First-principles data

Crystal  Symmetry  Method  Lowest optical phonon at the zone centre (negative if imaginary) [cm⁻¹]
La3Au2Ag3  P-62m  PET-MAD-S 1.6 (machine-learned potential)  51.81
Hf3ZrN3  R3m  SevenNet-0 (machine-learned potential)  53.56
Pt8Pd  I4/mmm  EAM (force field)  83.58
BaNiGa3  I4mm  PBEsol  84.24
SrCa2Ga  P4/mmm  PET-OMat-S (machine-learned potential)  55.07
SrWGaO5  C2/c  PET-MAD-S 1.6 (machine-learned potential)  77.59
Sc2GaAlN4  C2/m  MACE-MPA-0 (machine-learned potential)  119.4
Ga6SbAs5  P31m  PET-MAD-S 1.6 (machine-learned potential)  60.51
CaRhP  P213  SevenNet-0 (machine-learned potential)  42.24
NbW6Mo5  Immm  PET-OMAD-S (machine-learned potential)  120.2
V8Co  I4/mmm  PBEsol  155.9
Ca6PdBi2  P-62m  PBEsol  52.81